Calculated properties

Ruddlesden–Popper (RP) compound Ba2SnO4, stress-free by r²SCAN+rVV10 (remark: not checked against measurements) => energy relative to 1 perovskite BaSnO3 + 1 rock-salt BaO -427.7 meV per formula unit